Compound	Symmetry	Case	Theory	Result
nickel monoaluminide	Pm-3m, #221	silicon on a nickel site at an antiphase domain boundary lying on (110), displacement vector 1/2[1-11], after lateral displacement from the ideal structure	DFT-r2SCAN	nearest-neighbour distance of Si at the site closest to the fault plane 2.359 Å; silicon Bader net charge away from the fault (bulk-like site) -1.79 e; shortest bond length of Si in the bulk-like region away from the fault 2.567 Å; V_rel (far from the fault) 4.5 Å^3
gallium nitride	P6₃mc, #186	Si_N at the (0001) I2 stacking fault, charge state -1	DFT-r2SCAN	nearest-neighbour distance of Si at the site closest to the fault plane 2.189 Å; shortest bond length of Si in the bulk-like region away from the fault 2.19 Å
iron	Im-3m, #229	Si_Fe at the 1/2⟨111⟩ screw dislocation, b = 1/2⟨111⟩, line direction ⟨111⟩, defect spacing of 7.4 Å along the line	RPBE	dNN(Si) in the bulk 2.48 Å; net charge on the silicon atom from Löwdin population analysis, in the bulk -0.70 e
AlN	P63mc	Si on Al's site at the threading screw (c-type) dislocation, Burgers vector [0001], line along [0001], lowest core structure found, one defect per 10.0 Å of line	DFT-r2SCAN	dNN(Si) at the dislocation core, q = +1 1.7 Å; q_Löwdin(Si) at the dislocation core, defect charge q = +1 1.46 e; distance from the dislocation core center to the most stable site, q = +1 2.7 Å; excess Voronoi volume of its most stable site in the clean dislocation core, for charge state +1 -10.1 %